sodium palladium hydride Na2PdH6 [Fm-3m, no. 225], under uniaxial strain of +1% in the [001] direction by DFT (r2SCAN) → mass per unit volume 2.727 g/cm3, average nearest-neighbor distance 1.834 Å, minimum first-shell distance around H 1.623 Å, maximum first-shell bond length around hydrogen 1.623 Å, mean lateral strain ε_lat -0.233 %
α-silver gallium oxide, under uniaxial strain of -1.5% in the [1-100] direction by BLYP+D3(BJ) → total energy per atom referenced to zero strain 1.789 meV/atom, longitudinal stress in uniaxial tension (+) or compression (−) -3.075 GPa
molybdenum nickel germanide MoNiGe [P-6m2, no. 187] by PBEsol+DMFT → calculated VBM–CBM gap 0.0 eV
CaSn2S3 [I4/mmm] by DFT (PBEsol) (remark: without LO-TO splitting) → highest Γ-point phonon frequency 217 cm-1
potassium strontium arsenide KSrAs [F-43m, no. 216] by MS2 → calculated VBM–CBM gap 1.4 eV
magnesium lead tin telluride MgPb2SnTe4 [P2/m, no. 10] by DFT (PBEsol) → shear modulus (VRH average) 25.37 GPa, Hill Young's modulus EH 64.35 GPa, ν_VRH 0.268, longitudinal sound velocity vl (polycrystalline) 3.345 km/s, polycrystalline shear wave velocity 1.883 km/s, ΘD (elastic) 198.6 K
Ce-Ir-Ga compound CeIrGa3 [Fmm2, no. 42] by hybrid DFT (HSE06) (remark: doubtful: the run may have ended in a false, metastable or unconverged electronic or spin state) → electronic density of states near the Fermi level (within about 0.4 eV) 0.645 states/eV per atom
BaGeAs2O8 [C2/m, no. 12], biaxially strained by +1% in the (001) plane by SCAN → calculated min. direct gap 3.780 eV
magnesium cadmium zinc sulfide Mg4CdZnS6 [P2/m, no. 10] by DFT (r2SCAN) (remark: without LO-TO splitting) → highest Γ-point phonon frequency 380 cm-1
HfCuIn [P63/mmc] by DFT (PBEsol) → atomic volume 18 Å^3/atom
Ti-Sn compound Ti3Sn [Pm-3m, no. 221], +1.6% (001) biaxial strain, out-of-plane dimension fixed by DFT (PBEsol) (remark: without LO-TO splitting) → highest Γ-point phonon frequency 242 cm-1
PdGe (palladium monogermanide) [P213, no. 198], 15 GPa by vdW-DF3-opt2 → electronic density of states near the Fermi level (within about 0.2 eV) 0.317 states/eV per atom